Computed values

With DFT (r2SCAN), we obtain for Ba2SrO3 [P-3m1] an electron effective mass m* of 0.52 m_e.
Calculations on Ge$_{2}$LuNbO$_{8}$ [I-4, No. 82] with rMS-RPBEl yield a formation energy from the elements of -2.16 eV per atom.
With DFT (PBEsol), we obtain for F$_{6}$NiZr [Fm-3m, No. 225] (+1.5% equibiaxial strain in (001), other strain components zero) a lowest q = 0 optical phonon frequency ν$_{opt}$ (minus sign if imaginary) of 50.53 cm^-1.
Calculations on MgPt$_{2}$SrTi [I-4m2, No. 119] with BLYP yield a density of states N(E) averaged over approximately E$_{F}$ ± 0.2 eV of 0.937 states/eV per atom.
With DFT (r2SCAN), we obtain for CdYZn$_{4}$ [P6/mmm, No. 191] a ρ(300 K) of 22.6 uOhm cm.
Calculations on P$_{2}$ScTa [P4/mmm, No. 123] with hybrid DFT (HSE06) yield a B$_{0}$ of 152 GPa.
With mBEEF, we obtain for SbTeY$_{2}$ [R3m, No. 160] a formation energy from the elements of -1.37 eV per atom.
With hybrid DFT (HSE06), we obtain for AlO$_{3}$Pb [P-31m, No. 162] (-1% strain applied along the [11-20] axis) a lattice parameter along the a axis of 5.041 Å, a cell length c of 6.693 Å, a calculated density of 6.405 g cm⁻³, a mean nearest-neighbor separation of 1.924 Å, a shortest Pb nearest-neighbour distance of 2.062 Å and a maximum first-shell Pb–neighbour separation r$_{max}$ of 2.063 Å.